Calculated properties

- ZrIn2 (space group I41/amd), neutral Zr vacancy, Zr-rich: DFT (r2SCAN) energy of formation with atoms fixed at their unrelaxed positions 1.81 eV, total moment difference (final − initial) 0.0 Bohr magnetons
- S3 Se1 Si2 (space group Cm), neutral v(S) center, Wyckoff 2a, (x, y, z) = (0.12, 0, 0.91), S-rich chemical potentials: r²SCAN+rVV10 energy of formation with atoms fixed at their unrelaxed positions 3.34 eV, total moment difference (final − initial) 0.0 Bohr magnetons
- As3 Cd2 Sb1 Sn2 (space group C2), neutral v(As) center, Wyckoff position 2b (0, 0.24, 0.5), in the As-rich limit: r²SCAN+rVV10 energy of formation with atoms fixed at their unrelaxed positions 2.33 eV
- Mn1 P1 Zr1 (space group Pnma), neutral v(P) center, P-rich regime: DFT (r2SCAN) energy of formation with atoms fixed at their unrelaxed positions 4.70 eV, total moment difference (final − initial) 1.4 Bohr magnetons
- Ni3 Sn4 (space group R-3m), neutral v(Ni) center, 6c site (0, 0, 0.1), under Ni-rich conditions: DFT (r2SCAN) energy of formation with atoms fixed at their unrelaxed positions 1.11 eV, total moment difference (final − initial) 0.0 Bohr magnetons
- Ni3 Pd1 Si4 (space group P2_1/m), neutral v(Si) center, 2e site (0.2, 0.25, 0.04), under Si-rich conditions: DFT (r2SCAN) energy of formation with atoms fixed at their unrelaxed positions 1.50 eV, total moment difference (final − initial) 0.0 Bohr magnetons
- Al1 Fe3 (space group Fm-3m), neutral v(Al) center, Al-rich regime: DFT (r2SCAN) energy of formation with atoms fixed at their unrelaxed positions 2.95 eV, total moment difference (final − initial) 0.3 Bohr magnetons
- Na4CP2O7·2H2O (space group P-4), neutral v(O) center, Wyck. 4h, x/a = 0.16, y/b = 0.82, z/c = 0.35, O-rich chemical potentials: r²SCAN+rVV10 energy of formation with atoms fixed at their unrelaxed positions 6.51 eV, total moment difference (final − initial) 0.0 Bohr magnetons
- Pd3 Ti2 (space group Cmcm), neutral v(Pd) center, 8g (0.19, 0.72, 0.25), palladium-rich growth: DFT (r2SCAN) energy of formation with atoms fixed at their unrelaxed positions 2.21 eV, total moment difference (final − initial) 0.0 Bohr magnetons
- Cu2 Sn2 Sr1 (space group C2/m), neutral v(Cu) center, Cu-rich regime: DFT (r2SCAN) energy of formation with atoms fixed at their unrelaxed positions 0.84 eV, total moment difference (final − initial) 0.0 Bohr magnetons
- Bi4 O4 Se3 (space group Amm2), neutral v(O) center, Wyckoff position 2b (0.5, 0, 0.61), in the O-rich limit: DFT (r2SCAN) (remark: Another defect let the crystal relax to a form that is 5 meV per atom lower, so the crystal is unstable at 0 K, and these numbers are for the undistorted form) energy of formation with atoms fixed at their unrelaxed positions 3.54 eV, total moment difference (final − initial) 0.0 Bohr magnetons
- Bi1 Mg2 O6 V1 (space group Cmcm), neutral Va(O) center, 8e site (0.17, 0, 0), under O-rich conditions: DFT (r2SCAN) energy of formation with atoms fixed at their unrelaxed positions 5.00 eV, total moment difference (final − initial) 0.0 Bohr magnetons
- melilite-type Sr2ZnGe2OS6, neutral v(O) center, O-rich regime: DFT (r2SCAN) energy of formation with atoms fixed at their unrelaxed positions 4.36 eV, total moment difference (final − initial) 0.0 Bohr magnetons
- Ag2 Ba1 Sn2 (space group I4/mmm), neutral v(Ag) center, Ag-rich regime: DFT (r2SCAN) energy of formation with atoms fixed at their unrelaxed positions 0.86 eV, total moment difference (final − initial) 0.0 Bohr magnetons
- ZrAl3-type Pd3In (space group I4/mmm), neutral v(Pd) center, palladium-rich environment, lattice site 4d at (x, y, z) = (0, 0.5, 0.25): DFT (r2SCAN) energy of formation with atoms fixed at their unrelaxed positions 1.22 eV, total moment difference (final − initial) 0.0 Bohr magnetons
- Au2 La1 (space group P6/mmm), neutral v(La) center, La-rich regime: DFT (r2SCAN) energy of formation with atoms fixed at their unrelaxed positions 3.88 eV
- Cu3 Sn1 (space group P6_3/mmc), neutral v(Sn) center, Sn-rich regime: DFT (r2SCAN) (remark: ends as Cu on Sn's site beside a vacancy of Cu) energy of formation with atoms fixed at their unrelaxed positions 1.67 eV, total moment difference (final − initial) 0.0 Bohr magnetons
- Al2 Cu1 F2 O7 Si2 (space group Pnma), neutral v(O) center, under oxygen-rich conditions, 8d position at fractional coordinates 0.24, 0.65, 0.47: DFT (r2SCAN) energy of formation with atoms fixed at their unrelaxed positions 6.08 eV, total moment difference (final − initial) 0.0 Bohr magnetons
- Ba4La2RuSbO12 (space group C2/m), neutral O vacancy, site 4i at 0.09 0 0.87, O-rich: DFT (r2SCAN) energy of formation with atoms fixed at their unrelaxed positions 4.84 eV
- C2H6BaN8O4 (space group C2/c), neutral v(Ba) center, Ba-rich regime: r²SCAN+rVV10 energy of formation with atoms fixed at their unrelaxed positions 12.22 eV, total moment difference (final − initial) 2 Bohr magnetons
- F3 In1 (space group R-3c), neutral v(F) center, F-rich regime: DFT (r2SCAN) energy of formation with atoms fixed at their unrelaxed positions 5.35 eV, total moment difference (final − initial) 1 Bohr magnetons
- spinel ZnAl2S4, neutral v(S) center, S-rich regime: DFT (r2SCAN) energy of formation with atoms fixed at their unrelaxed positions 4.65 eV, total moment difference (final − initial) 0.0 Bohr magnetons
- Ge4 La3 Li4 (space group Immm), neutral v(La) center, Wyckoff 4j, x = 0.5, y = 0, z = 0.37, lanthanum-rich growth: DFT (r2SCAN) energy of formation with atoms fixed at their unrelaxed positions 4.80 eV
- Mo4 Nb1 W5 (space group P4/mmm), neutral v(Nb) center, Nb-rich regime: DFT (r2SCAN) (remark: ends as W on Nb's site beside a vacancy of W) energy of formation with atoms fixed at their unrelaxed positions 4.45 eV, total moment difference (final − initial) 0.0 Bohr magnetons